Calculated properties

- hexagonal SiC (4H, P6₃mc) containing 3.8×10²⁰ As atoms/cm³ in place of 0.781% of the C atoms, uncharged dopants in a regular array, each on a hexagonal site next to 4 silicon atoms, r2SCAN lattice as before doping, 3m symmetry at the dopant, SOC ignored: r2SCAN (remark: not checked against measurements) calculated band gap of the undoped host 2.605 eV
- Lu-doped ZnO (P63mc, 2.78% of Zn sites substituted, 1.2×10²¹ cm⁻³), neutral dopants in a periodic supercell, undoped r2SCAN lattice parameters, without SOC: HSE06 on r2SCAN geometries (remark: this method missed its lab check) optical effective mass along c (undoped host with as many electrons in rigid bands) 0.435 m_e, optical effective mass perpendicular to c (undoped host with as many electrons in rigid bands) 0.453 m_e
- SiO2/GaN(1-100) interface with a nearby nitrogen vacancy, GaN side of interface 2, depth 3.4 Å, 4 Ga first neighbours: HSE06 (remark: one site in one model; this method missed its lab check) transition level above valence band of GaN (+3/+1) 0.56 eV, transition level below conduction band of GaN (+3/+1) 2.65 eV, transition level above valence band of amorphous SiO2 (+3/+1) 1.83 eV, transition level below conduction band of amorphous SiO2 (+3/+1) 5.64 eV, transition level above valence band of GaN (+1/0) 2.94 eV, transition level below conduction band of GaN (+1/0) 0.27 eV
- gas-phase reaction Ru(C6H6) + Si(OH)(NH2)3 → RuH(OSi(NH2)3)(C6H6), second reactant: a molecular model of a silanol on nitride; surface modeled: silicon nitride: transition-state theory with Eckart tunneling on ωB97M-V//ωB97X-D3(BJ) (ωB97X-V for some structures) (remark: not checked against measurements; another of the model's groups binds in the highest saddle, which may lie too low; needs a change of spin, so may be far slower; overstated, as the saddle lies below the reactants) log10 of the reaction probability per collision (100 °C, singlet path, high-pressure limit) 0.0, log10 of the reaction probability per collision (200 °C, singlet path, high-pressure limit) -0.2, log10 of the reaction probability per collision (300 °C, singlet path, high-pressure limit) -1.1, log10 of the reaction probability per collision (400 °C, singlet path, high-pressure limit) -2.0
- zircon-type ZrSiO4, Ga on the Zr site (Ga_Zr): r2SCAN Bader charge of the Ga atom (defect charge +1) 2.09 e, Bader charge of the Ga atom (defect charge -1) 2.09 e, Bader charge of the Ga atom (defect charge -2) 1.54 e, Bader charge of the Ga atom (defect charge -3) 0.95 e
- adsorbate-free W(110), one impact of a neutral 35 eV Ar atom, incident perpendicular to a 0 K slab, targeted 0.1 Å from the uppermost W atom, undeflected path passing 0.10 Å from a top W atom and 1.48 Å from one 2.1 Å below the top: r2SCAN molecular dynamics (remark: one trajectory, not a mean) kinetic energy of the atoms that stay (at the run's end, after 339 fs) 6.52 eV, gain in potential energy (at the run's end, after 339 fs) 7.15 eV, energy carried off by the damping that stands for the surrounding solid (at the run's end, after 339 fs) 4.55 eV
- zinc-blende AlAs, O–Si defect pair (O_As–Si_Al), charge state +1, C_3v symmetry: r2SCAN mean distance from O to 3 Al neighbours (for the defect's O, 64-site cell, one k-point) 1.917 Å, mean distance from Si to 3 As neighbours (for the defect's Si, 64-site cell, one k-point) 2.372 Å, net spin moment 1 μB
- aqueous conversion of [Co(C2H4NO2)(OH)(H2O)3] (octahedral, quartet, ligand bound by 1 amine N and 1 carboxyl O) to [Co(C2H4NO2)(OH)(H2O)2] (trigonal bipyramidal, quartet, ligand bound by 1 amine N and 1 carboxyl O), balanced by liquid water; ligand, in any protonation state: glycinate: r2SCAN-D4/SMD//B3LYP-D4 with no outer waters (remark: not checked against measurements) standard Gibbs energy change at 25 °C -1.7 kJ/mol
- a-InGaZnO4 (low density, 5.24 g/cc), In atom (neighbours O at 2.09, 2.10, 2.10, 2.14 and 2.23 Å; nearest metal Zn at 2.93 Å; 3.35 Å from the defect) at interstitial H (charge 0; as H on metal; nearest metals Zn at 1.8 Å, Ga at 3.1 Å, Zn at 3.2 Å, In at 3.2 Å and In at 3.3 Å): HSE06 on r2SCAN geometries (remark: a learned potential made the glass; this method's Ga and In couplings were 30 to 70% too small in two measured radicals; the isotropic part lacks core polarization; this form is never the stable one in HSE06) isotropic ¹¹⁵In hyperfine coupling -14.9 MHz, principal ¹¹⁵In hyperfine value (smallest in size) -14.6 MHz, principal ¹¹⁵In hyperfine value (middle in size) -14.8 MHz, principal ¹¹⁵In hyperfine value (largest in size) -15.4 MHz
- wurtzite AlN, vacancy–H defect pair (Vac_Al–H_i), charge -1, spin 1/2, about Cs symmetry, nucleus: H with 1 N at 1.03 Å, part of the defect, 2.65 Å from the atom with the most spin: DD-PBE0 on HSE06 geometries isotropic ¹H hyperfine coupling a 0.79 MHz, axial ¹H hyperfine coupling b (A∥ = a + 2b) 3.85 MHz, net spin on the atom (in its Voronoi cell) 0.005 electrons
- amorphous indium gallium zinc oxide with an atomic ratio of In:Ga:Zn = 4:2:3, O atom (bonded to 1 In, 1 Ga and 1 Zn; 3.52 Å from the defect) at interstitial H (charge -1; as a hydroxyl; nearest metals Zn at 2.3 Å, Zn at 2.5 Å, Zn at 2.7 Å, In at 2.7 Å and In at 2.8 Å): HSE06 on r2SCAN geometries (remark: such values missed their lab check; a learned potential made the glass; it may ionize in a larger cell; metals trap two of the electrons, and in HSE06 such forms are almost never as stable as charge +1) quadrupole coupling C_Q of ¹⁷O 5.35 MHz
- Cu in Fm-3m, substitutional Pt dopant (Pt_Cu): RPBE + defect scattering theory (remark: spin-orbit coupling would change it) residual resistivity in the dilute limit 1.54 μΩ cm per at.%
- wet-chemical oxidation of the Ge-H bond in Ge(OH)3-H with aqueous PAA (peracetic acid), extra explicit H2O: 3, etchant: 1 mol/L, reaction type: multistep oxidation: ωB97M-V/SMD//B3LYP-D4 (remark: this method missed its lab check; B3LYP-D4 and ωB97M-V disagree, so the saddle may be misplaced; probably too high, as this functional overestimates saddles with a long O-O bond; ωB97M-V's barriers for Ge and SiGe are far above those from measured etch rates) gas-phase electronic part of the Gibbs energy barrier at 25 °C 64.6 kJ/mol, continuum solvation part of the Gibbs energy barrier at 25 °C 11.0 kJ/mol, zero-point part of the Gibbs energy barrier at 25 °C 3.7 kJ/mol, thermal enthalpy part of the Gibbs energy barrier at 25 °C -4.1 kJ/mol, entropic (-TΔS) part of the Gibbs energy barrier at 25 °C 60.2 kJ/mol
- gas-phase reaction InF → In + F: a collision-limit estimate on r2SCAN-D4//PBE0-D3(BJ) (remark: not checked against measurements; spin-orbit coupling is treated only roughly) log10 of an upper bound on the high-pressure rate constant in s⁻¹ (200 °C) -42.8, log10 of an upper bound on the high-pressure rate constant in s⁻¹ (300 °C) -32.7, log10 of an upper bound on the high-pressure rate constant in s⁻¹ (400 °C) -25.6
- the reaction Al(C2H5)I2* → AlI2* + C2H5* on Al-terminated θ-CuAl2(001): harmonic transition-state theory on rev-vdW-DF2 (remark: this method missed its lab check on barriers) log10 of the forward rate constant in s⁻¹ (200 °C) 5.0, log10 of the forward rate constant in s⁻¹ (300 °C) 6.2, log10 of the forward rate constant in s⁻¹ (400 °C) 7.1, log10 of the backward rate constant in s⁻¹ (300 °C, per site at unit coverages) 6.9, log10 of the reaction probability per collision from the gas (300 °C) 0.0
- amorphous SiO2 with 4.1 OH per nm², reaction Ru(PhEt)(Et-chd) → Ru(PhEt)* + Et-chd (Ru(PhEt)(Et-chd) = (1-ethyl-1,4-cyclohexadiene)(ethylbenzene)ruthenium) at a full inhibitor layer of trimethoxy(propyl)silane (bound by Si(nPr)(OMe)3 + H* → SiC5H13O2* + CH4O; 2.8 per nm²), 1.45 nm² cell, gas at 10 Pa: transition-state theory on HSE06-D3(BJ)//r2SCAN+rVV10 (remark: not checked against measurements; crowded by its periodic images; from a constrained structure, not a true saddle; one patch of a glass that a learned potential made; the final products' energy is unknown; the slab has a lower form; with estimated vibrations) log10 of the net rate per site in s⁻¹, ignoring competing reactions (150 °C) -67.5, log10 of the net rate per site in s⁻¹, ignoring competing reactions (250 °C) -55.0, log10 of the net rate per site in s⁻¹, ignoring competing reactions (350 °C) -46.5
- two-HF pathway for Si–O cleavage in the Si(OSiH3)2F-OSiH3 model of SiO2 in aqueous solution, 3 extra explicit H2O, [preassociated etchant] = 1 M, associative mechanism: ωB97M-V/SMD//B3LYP-D4 (remark: this method missed its lab check) gas-phase electronic part of the Gibbs energy barrier at 25 °C 2.6 kJ/mol, continuum solvation part of the Gibbs energy barrier at 25 °C -22.7 kJ/mol, zero-point part of the Gibbs energy barrier at 25 °C 13.5 kJ/mol, thermal enthalpy part of the Gibbs energy barrier at 25 °C -3.9 kJ/mol, entropic (-TΔS) part of the Gibbs energy barrier at 25 °C 68.2 kJ/mol
- GaF3(01-12) (5-fold-coordinated site), reaction GaI2* + F* → Ga vacancy + GaFI2(g) at a top Ga atom (originally bonded to 5 F), A = 2.01 nm² per surface cell: ωB97M-V//r2SCAN+rVV10 (remark: not checked against measurements; a state may be metastable) desorption energy of the etch product 3.59 eV
- reaction Al(Me-amd)(CH3)* → Al(CH3)* + Me-amd* on Rh(111), Me-amd: N,N'-dimethylacetamidinate: rev-vdW-DF2 Al-N distance in the transition state (breaking bond) 2.65 Å, magnitude of the transition state's imaginary frequency (rigid slab) 132 cm-1, net Bader charge on the adsorbate in the transition state 0.90 e, zero-point correction to the forward barrier 0.00 eV
- Ti(NH)Br2 adsorbed on TiN(100) exposing both N and Ti atoms: rev-vdW-DF2 shortest bond from adsorbate Ti to surface N 1.98 Å, shortest bond from adsorbate Ti to surface Ti 2.79 Å, shortest bond from adsorbate Br to surface Ti 2.87 Å, shortest bond from adsorbate N to surface Ti 2.04 Å, Ti-Br bond length within the adsorbate 2.47 Å, Ti-N bond length within the adsorbate 1.80 Å
- antipolar Pbca ZrO2 co-doped with 6.25% Ga on the cation sublattice and 3.12% F on the anion sublattice, fully relaxed, single Zr30Ga2O62F2 SQS: LDA (remark: not checked against measurements) shortest edge of the pseudocubic cell 4.971 Å, middle edge of the pseudocubic cell 5.029 Å, longest edge of the pseudocubic cell 5.197 Å
- reaction MoO2(acac)2(g) + 12/7 Al(CH3)3(g) → Mo(s) + 12/7 Al(acac)(CH3)2(g) + 2/7 Hacac(g) + 3/7 CHCCCH(g) + 2 H2O(g), Hacac: acetylacetone (enol), acac: acetylacetonate: rev-vdW-DF2 (remark: this method missed its lab check, putting depositions too far uphill) electronic reaction energy -0.40 eV, reaction free energy with each gas at 1 bar (200 °C) -1.40 eV, reaction free energy with each gas at 1 bar (300 °C) -1.62 eV, reaction free energy with each gas at 1 bar (400 °C) -1.82 eV
- hydroxylated bixbyite In2O3(111), with 3.4 bridging OH per nm², after replacing 0.6 OH per nm² by Br, 1.78 nm² cell: RPBE//r2SCAN+rVV10 shift of the vacuum level from the unmodified surface (against the potential deep in the slab) 0.36 eV
- gas-phase ion-pair formation e⁻ + MoCp2H2 → MoCp2H⁺ + H⁻ + e⁻: r2SCAN-D4//ωB97X-D3(BJ) (remark: not checked against measurements) thermochemical threshold energy at 0 K 8.10 eV